DFT results

When the band of the Zn-O stretch of O bonded to Ga and Zn (mixed with the Ga-O stretch of O bonded to Ga and Zn; one mode per cell) at the reacting site after the step O-H* + O-ZnEt* → (O)2Zn* + C2H6 (earlier: ZnEt2 binds at O-H and loses Et as C2H6) on amorphous InGaZnO4 with 6.9 OH per nm² (1.2 nm² cell) is calculated with rev-vdW-DF2 (remark: not checked against measurements; one small patch, and a learned potential made the glass; the product may have lower forms), the IR band intensity per simulation cell (electric field along the surface normal) is 3.6 km/mol. When the exchange reaction SiH$_2$I$_2$(g) + Ga(CH$_3$)$_3$(g) → SiHI$_2$CH$_3$(g) + GaH(CH$_3$)$_2$(g) is calculated with ωB97M-V//ωB97X-D3(BJ), the Eckart transmission coefficient for the highest-energy transition state at 100 °C is 1, the Eckart transmission coefficient for the highest-energy transition state at 200 °C is 1, the Eckart transmission coefficient for the highest-energy transition state at 300 °C is 1 and the Eckart transmission coefficient for the highest-energy transition state at 400 °C is 1. When Re on Ga's site in wurtzite GaN in P63mc (charge +1, spin 1/2, about Cs symmetry, nucleus: Ga with 4 N at 1.93 to 1.97 Å, 3.15 Å from the atom with the most spin) is calculated with HSE06 (remark: the isotropic part lacks core polarization), the gallium-69 hyperfine parameter along the principal axis of weakest coupling is -6.30 MHz, the gallium-69 hyperfine parameter along the principal axis of second-strongest coupling is -7.59 MHz and the ⁶⁹Ga A-tensor eigenvalue of largest magnitude is -8.04 MHz. When the reaction Zr(NMe2)* + F* + Ga(NMe2)3(g) → Zr(NMe2)2* + GaF(NMe2)2(g) at a top Zr atom (originally bonded to 6 F) on ZrF$_4$ in the amorphous phase (1.39 nm² cell) is calculated with HSE06-D3(BJ)//r2SCAN+rVV10 (remark: not checked against measurements; a state may be metastable; one site of one small amorphous model), the reaction energy ΔE for taking up the ligand is 0.37 eV.